BaSrMg4N4 [P-3m1]
functional: DFT (r2SCAN)
ε_∞ (r2SCAN): 5.82

LiBiS2 [R-3m]
functional: DFT (r2SCAN)
ε_∞ (r2SCAN): 8.77

chalcopyrite copper aluminum disulfide
functional: DFT (r2SCAN)
ε_∞ (r2SCAN): 6.01

KCuHfS3 [Cmcm]
functional: DFT (r2SCAN)
ε_∞ (r2SCAN): 6.65

Cd7Te6S [R3m]
functional: DFT (r2SCAN)
ε_∞ (r2SCAN): 7.40

LaMoB4 [Pbam]
functional: DFT (r2SCAN)
ε_∞ (r2SCAN): 28.45

Ra9Hg2Se9 [I4/mmm]
functional: DFT (r2SCAN)
ε_∞ (r2SCAN): 5.36

indium monosulfide [Pnnm]
functional: DFT (r2SCAN)
ε_∞ (r2SCAN): 7.75

ZnGeN2 [I-42d]
functional: DFT (r2SCAN)
ε_∞ (r2SCAN): 5.66

Li4Al2SbTe2I3 [P-4m2]
functional: DFT (r2SCAN)
ε_∞ (r2SCAN): 4.70

Na2Al2Si2Te2Se5S [P1]
functional: DFT (r2SCAN)
ε_∞ (r2SCAN): 4.94

9R-barium metasilicate
functional: DFT (r2SCAN)
ε_∞ (r2SCAN): 3.66

K2MgP2S6 [P2_1/c]
functional: DFT (r2SCAN)
ε_∞ (r2SCAN): 3.92

Mg5Zn2O7 [R-3m]
functional: DFT (r2SCAN)
ε_∞ (r2SCAN): 3.39

LiAg2SbS4 [I-4]
functional: DFT (r2SCAN)
ε_∞ (r2SCAN): 6.50

Zn3TeO4F4 [P2/c]
functional: DFT (r2SCAN)
ε_∞ (r2SCAN): 3.34

BaLaSiN3 [Cmce]
functional: DFT (r2SCAN)
ε_∞ (r2SCAN): 6.25

BiMgZnVO6 [P2_1/m]
functional: DFT (r2SCAN)
ε_∞ (r2SCAN): 4.11

SiPSe [Pnna]
functional: DFT (r2SCAN)
ε_∞ (r2SCAN): 7.08

Ca3LaH9 [Cm]
functional: DFT (r2SCAN)
ε_∞ (r2SCAN): 4.36

CsAg2VSe4 [Ama2]
functional: DFT (r2SCAN)
ε_∞ (r2SCAN): 5.92

MgThN2 [Imma]
functional: DFT (r2SCAN)
ε_∞ (r2SCAN): 6.81

CdZn2Se3 [Cc]
functional: DFT (r2SCAN)
ε_∞ (r2SCAN): 6.47

Ba3Sr6Mg6Cu6As4P8 [C2/m]
functional: DFT (r2SCAN)
ε_∞ (r2SCAN): 9.23